Simulation summary

## rutile TiO2 supercell (8 formula units) with 3 Sn substituting for Ti, one quasi-random cell, stress-free, space group Imm2
r2SCAN+rVV10 results
remark: not checked against measurements; functionals give different space groups
share of O in the valence band edge: 0.99
share of Ti in the conduction band edge: 0.86
share of O in the conduction band edge: 0.08
share of Sn in the conduction band edge: 0.07

## IrAl in Pm-3m
PBEsol + non-self-consistent spin-orbit coupling on rescaled r2SCAN geometries results
remark: not checked against measurements
bulk ballistic conductance per area at 300 K (along [10-1]): 0.307 ×10¹⁵ S/m²

## free-standing defect-free graphene with one Pt adatom, at 6% biaxial tensile strain
rev-vdW-DF2 on r2SCAN+rVV10 geometries results
remark: not checked against measurements
barrier to pass through the sheet from where it lands: 4.75 eV

## amorphous phase of In-Ga-Zn-O with 2:1:1 cation stoichiometry, O atom (bonded to 3 In and 1 Ga at 1.84 to 2.53 Å), non-defective cell, melt-quench realization 6
r2SCAN with semicore states results
remark: such values missed their lab check; a learned potential made the glass
quadrupole coupling C_Q of ¹⁷O: 3.52 MHz

## the Al vacancy on Al-terminated C2/m CuAl(11-1), top atoms shifted to the lowest form found in the cut's own cell, cell with β = 125°
PBEsol results
remark: the same calculation in r2SCAN missed its lab check on pure metals' adatoms; its lowest form is Al vacancy plus Al on Cu's site plus Cu on Al's site; another, rearranged cut of this plane is lower; this form of the face wouldn't be stable in equilibrium; the path runs obliquely to this direction
migration barrier (along [1-10]): 1.62 eV
activation energy of diffusion, formation plus migration (along [1-10], stoichiometric crystal at 300 °C): 1.97 eV
saddle-point energy relative to the unreconstructed defect (along [1-10]): 1.57 eV
migration barrier (across [1-10]): 1.62 eV
activation energy of diffusion, formation plus migration (across [1-10], stoichiometric crystal at 300 °C): 1.97 eV
saddle-point energy relative to the unreconstructed defect (across [1-10]): 1.57 eV

## gas-phase reaction Hf(iPr)4 → HfH(iPr)3 + propene
PBE0-D3(BJ) results
remark: not checked against measurements
reaction enthalpy at 298 K: 118.9 kJ/mol
reaction entropy at 298 K and 1 bar: 173 J/(mol K)

## tetragonal TiAlN2 in #141, H_i diffusion, over-barrier hopping only, along the fastest axis, (001) in-plane
r2SCAN + harmonic transition-state theory results
remark: not checked against measurements; most of the impurity would be trapped at vacancies, so a measured diffusivity would be lower
log10 of the diffusivity in m²/s (100 °C): -10.5
log10 of the diffusivity in m²/s (400 °C): -8.7
log10 of the diffusivity in m²/s (800 °C): -7.9
activation energy of diffusion (Arrhenius slope at 400 °C): 0.29 eV
log10 of the diffusion prefactor D0 in m²/s (400 °C): -6.6

## substitutional F on the O site in amorphous In-Ga-O (In:Ga = 1:5), at an O site with original Ga–O bond lengths of 1.83, 1.95 and 1.95 Å
DD-PBE0 results
remark: a learned potential made the glass; not checked against measurements; one site in one model
transition level below conduction band (+1/-1): -0.19 eV

## breakup of the free negative ion PCl3⁻ into PCl2⁻ and Cl fragments
ωB97M-V//ωB97X-D3(BJ) results
remark: not checked against measurements
dissociation energy at 0 K: 2.94 eV

## a free-standing (110) film of 3 cation layers cut from polar orthorhombic (Pca21) HfO2, polar axis c, bare
r2SCAN+rVV10 results
remark: not checked against measurements
energy of the crystal that it was cut from relative to the bulk monoclinic (P21/c) phase: 44.8 meV per cation

## interstitial Li in amorphous Ga2O3, midgap Fermi level
DD-PBE0 on r2SCAN geometries results
remark: not checked against measurements; a learned potential made the glass
most stable charge state: 1 e

## monoclinic HfO2(001) sandwiched between Ti3AlC(001) electrodes, Al atom (bonded to 8 Ti at 2.66 to 2.78 Å and 1 La at 3.31 Å; bonded to the added La; 0.4 Å into the electrode from the electrode's outer plane) at La on Hf's site (2.8 Å into the monoclinic HfO2(001) from the electrode's outer plane) in a stack
PBEsol ΔSCF on r2SCAN geometries results
remark: atoms' shifts narrowly missed their lab check; one small model of the interface; the stack's own moments are left out; the frozen core made Al's shifts 12% off in test molecules
core-level Al 2p binding-energy shift (relative to the mean line inside the electrode without the defect): -0.59 eV
initial-state part of the Al 2p shift (relative to the mean line inside the electrode without the defect): -0.45 eV
final-state (screening) part of the Al 2p shift (relative to the mean line inside the electrode without the defect): -0.14 eV

## amorphous Ta2O5 with 4.7 OH/nm², reaction [C6H5N]H* + MoO2Cl2 → [C6H5N]MoOCl2(OH)* at a full inhibitor layer of aniline (bound by aniline + OH* → C6H6N* + H2O; 3.9 per nm²), in-plane cell area 1.27 nm²
r2SCAN+rVV10 results
remark: one patch of a glass that a learned potential made; the slab has a lower form
reacting H-O distance at the transition state: 1.16 Å
reacting Mo-N distance at the transition state: 2.40 Å
reacting N-H distance at the transition state: 1.40 Å

## the gas-phase reaction BMe2F → BMe2 + F
ωB97M(2)//PBE0-D3(BJ) results
remark: not checked against measurements
bond dissociation enthalpy at 298 K: 708.2 kJ/mol

## amorphous WO3 surface bearing 4.1 OH groups per square nanometer, a model of the native oxide on W metal, reaction O-H* + Hf(NMe2)4 → O-Hf(NMe2)3* + HNMe2 (Hf(NMe2)4 = tetrakis(dimethylamido)hafnium) at a full inhibitor layer of acetic acid (bound by AcOH + OH* → C2H3O2* + H2O; 3.4 per nm²), less one molecule per cell,, 1.46 nm² supercell, gas pressure 10 Pa
transition-state theory on optB88-vdW//r2SCAN+rVV10 results
remark: not checked against measurements; from a constrained structure, not a true saddle; its electronic state is in doubt; may be too low, as electrons probably enter the slab's coarsely sampled conduction band; one patch of a glass that a learned potential made; the constraint may raise the top; with estimated vibrations
log10 of the net rate per site in s⁻¹, ignoring competing reactions (150 °C): 3.9
log10 of the net rate per site in s⁻¹, ignoring competing reactions (250 °C): 3.2
log10 of the net rate per site in s⁻¹, ignoring competing reactions (350 °C): 1.9

## bare W(110) slab, reaction [C2H3O2]* + AlMe3 → Me* + [C2H3O2]AlMe2* (AlMe3 = trimethylaluminium) at a full inhibitor layer of acetic acid (bound by AcOH → C2H3O2* + ½ H2; 7.4 per nm²), 1.48 nm² supercell, gas pressure 10 Pa
transition-state theory on optB88-vdW//r2SCAN+rVV10 results
remark: not checked against measurements; from a constrained structure, not a true saddle; the top may be a constrained point on the way into the layer; with estimated vibrations
Arrhenius activation energy of the reaction from the adsorbed state (250 °C): 2.91 eV
log10 of the rate constant of the reaction from the adsorbed state in s⁻¹ (250 °C): -12.5
log10 of the reverse rate constant in s⁻¹ (250 °C): 5.4
log10 of the forward rate per site in s⁻¹, ignoring the reverse reaction (250 °C): -15.3

## aqueous-phase attack of the NH2O⁻ ion that cleaves the Si–N bond of Si(NH2)2F-NHSiH3 (a cluster representing silicon nitride), 3 additional explicit water molecules, 1 M etchant, associative mechanism
r2SCAN-D4/SMD//B3LYP-D4 results
remark: this method missed its lab check; probably overstates the barrier, as another protonated group would leave first; ωB97M-V's Si-N barriers are far below those from measured etch rates
Gibbs energy barrier at 25 °C (largest rise from the reactants or any minimum reached first, even off the path): 59.8 kJ/mol
log10 of the Eyring rate per bond in s⁻¹ (25 °C, 1 mol/L of etchant): 2.3

## amorphous In-Zn-O with In:Zn = 1:3, H on metal at an O vacancy holding two H (charge +2)
HSE06 on r2SCAN geometries results
remark: such values missed their lab check, which had only other elements; a learned potential made the glass
size of the quadrupole coupling C_Q of ²H (mean over 4 sites): 0.047 MHz
size of the quadrupole coupling C_Q of ²H (lowest of 4 sites): 0.039 MHz
size of the quadrupole coupling C_Q of ²H (highest of 4 sites): 0.054 MHz
scatter (1σ) of the size of the quadrupole coupling C_Q of ²H (over 4 sites): 0.007 MHz

## amorphous phase of In-Ga-Zn-O with 1:3:2 cation stoichiometry, Ga atom (neighbours O at 1.81, 1.84 and 1.88 Å; nearest metal Zn at 2.93 Å; 1.62 Å from the defect) with the most spin in its sphere at an O vacancy (charge +1; the missing O was bonded to 1 In, 1 Ga and 2 Zn; nearest metals Ga at 1.6 Å, Zn at 1.8 Å, In at 2.6 Å, Zn at 2.8 Å and Ga at 3.4 Å)
HSE06 on r2SCAN geometries results
remark: a learned potential made the glass; this form is never the stable one in HSE06
net s spin on the atom (in its PAW sphere): 0.110 electrons
net p spin on the atom (in its PAW sphere): 0.116 electrons
net d spin on the atom (in its PAW sphere): 0.007 electrons

## cubic copper in #225, free-standing (100) nanofilm (thickness 2.32 nm), 13-atomic-layer film with current flowing along [001] at 300 K
RPBE on rescaled r2SCAN geometries results
remark: not checked against measurements
ballistic conductance per width (Fermi level shifted by -0.2 eV): 30.4 G₀/nm
ballistic conductance per width (Fermi level shifted by -0.1 eV): 30.7 G₀/nm
ballistic conductance per width (Fermi level shifted by +0.1 eV): 31.9 G₀/nm
ballistic conductance per width (Fermi level shifted by +0.2 eV): 31.9 G₀/nm

## zinc-blende GaP in F-43m, N on P's site, charge 0, atom: P with 4 Ga at 2.36 Å, 5.4 Å from the defect
r2SCAN ΔSCF results
remark: such values missed their lab check, which had only other elements
core-level P 2p binding-energy shift (relative to the perfect crystal): -0.04 eV
initial-state part of the P 2p shift (relative to the perfect crystal): -0.04 eV
final-state (screening) part of the P 2p shift (relative to the perfect crystal): 0.00 eV

## gas-phase reaction MgCp2(NH3) → MgCp2 + NH3
a collision-limit estimate on ωB97M(2)//PBE0-D3(BJ) results
remark: not checked against measurements
log10 of an upper bound on the high-pressure rate constant in s⁻¹ (200 °C): 12.1
log10 of an upper bound on the high-pressure rate constant in s⁻¹ (300 °C): 12.8

## Ti(cyclo[CCHCHCHCHCH])(C6H6) adsorbed on N/Ti-terminated TiN(100)
RPBE//rev-vdW-DF2 results
remark: the same calculation in rev-vdW-DF2 missed its lab check
formation energy (against Ti(s), CH4(g) and H2(g)): 15.24 eV

## reaction Ru(CH2CHCHCH2)(PhEt)* + O* → Ru(CH2CHCHCH)(PhEt)* + OH* on Ru(10-11), PhEt: ethylbenzene
r2SCAN+rVV10//rev-vdW-DF2 results
remark: the same calculation in rev-vdW-DF2 missed its lab check
activation barrier from the separately adsorbed reactants: 1.65 eV